Within the RPA on the rivals' mixture (on r2SCAN's orbitals), LiH2AsO4 [Pna21] is found to have an energy above the mixture of competing phases (RPA) of 22 meV per atom.

Within the RPA on the rivals' mixture (on r2SCAN's orbitals), Mo₂BC [Cmcm, orthorhombic] is found to have an energy above the mixture of competing phases (RPA) of 54 meV per atom.